compound	space group	functional	formation energy per atom [eV/atom]	measured
Ba4P2O	I4/mmm	r²SCAN+rVV10	-1.71	-
layered perovskite Nb2Sr2O7	Cmc21	DFT (r2SCAN)	-3.20	-
Fe3Ge2B	P6/mmm	DFT (r2SCAN)	0.04	-
KNaCdTe2	P2/m	DFT (r2SCAN)	-1.00	-
Sm4Fe3GeO12	P-1	hybrid DFT (HSE06)	-2.70	-
HfLiRbF6	Cmcm	DFT (r2SCAN)	-3.64	-
Bi2Pb5O8	P4mm	r²SCAN+rVV10	-1.17	-
Pd3Ga	Pnma	DFT-PBE	-0.48	-
Au3CaGe2	Imma	DFT (r2SCAN)	-0.24	-
Ni2F5	P-1	r²SCAN+U	-1.98	-
SnMnO4	Cmmm	r²SCAN+U	-1.85	-
TiO2(B)	C2/m	DFT (r2SCAN)	-3.25	TiO2 (phase not stated): formation enthalpy = -944.7 kJ/mol (298 K)
Fe3Cr3O8	Pmma	r²SCAN+U	-2.03	-
Fe2NaO2N	P21	DFT (r2SCAN)	-1.19	-
Sb2N2H4Cl12	P1	r²SCAN+D3	-0.60	-
Na2CrTcO6	P21/c	r²SCAN+U	-1.92	-